DFT results

crystal	symmetry	case	functional	result
LaBaC4	I41/amd	-	r²SCAN	spectral width of the transparent region above the lowest plasmon frequency 0.43 eV; hyperbolic bandwidth 0.10 eV; chroma 8; CIE 1976 lightness (L*) 33; CIELAB red–green component 1; CIE b* 8
(1 0 1)-oriented ZnPrRbS3 surface	Pnma	-	r2SCAN+rVV10	surface energy per unit area 0.54 J m-2
NiAs-type BaO	P63/mmc	carriers: electrons	PBEsol, with HSE06's band energies	best-axis electron mobility from a full-matrix-element calculation 40 cm² V⁻¹ s⁻¹; μ_n in the basal plane of a hexagonal, trigonal or tetragonal structure 35 cm² V⁻¹ s⁻¹; electron mobility along the c axis of a tetragonal, trigonal or hexagonal crystal 40 cm² V⁻¹ s⁻¹; n-type weighted mobility μ_n(m_d*/m_0)^(3/2) 51 cm² V⁻¹ s⁻¹; electron momentum relaxation time 12 fs; magnitude of the Seebeck coefficient at an electron concentration of 10¹⁸ cm⁻³ in that model 470 μV K⁻¹
BiSn2In4	I4/mmm	-	r²SCAN	spin polarization of the current (negative for minority spin) 0.00 %; ħω_p (minimum over directions) 6.29 eV; largest principal plasma frequency 7.97 eV; ρ_0λ 10.6 10⁻¹⁶ Ω m²; resistivity–mean free path product along the most favorable axis 9.3 10⁻¹⁶ Ω m²; ρ × λ (worst-case axis) 15.0 10⁻¹⁶ Ω m²
Pt3NiSi4	P21/m	-	r²SCAN	ρ 10.97 g/cm³; signed distance to the hull of all other phases (positive above) 5 meV per atom; cohesive energy of the solid 5.68 eV per atom; D(E_F) 0.25 per eV per atom
Co23B6	Fm-3m	-	r²SCAN	maximum on-site magnetic moment 2.23 μB; magnetization 1.45 T; magnitude of the spin polarization at the Fermi level 53 %; ferromagnetic stabilization energy relative to the lowest competing magnetic order 23 meV per magnetic atom
Zr4ScB4C3	P-3m1	-	r²SCAN	r2SCAN square-wire resistivity ρ (w = 8 nm, T = 300 K) 38.1 uOhm cm
Mn3Co3Ge2Te4	P-6m2	-	r²SCAN	shear modulus μ 15 GPa; Young's modulus 38 GPa
MgB2C	Cmcm	-	r²SCAN	incompressibility 162 GPa
NaAlSn2Sb4	I-4	-	r²SCAN	V/N 34.8 Å^3/atom
ScGeO	P4/nmm	-	GGA-PBEsol	shear modulus μ 51 GPa; Young's modulus 132 GPa
Ca3Cu2Zn2Sb4	P-3m1	-	r²SCAN	magnetic moment 0.00 μB/atom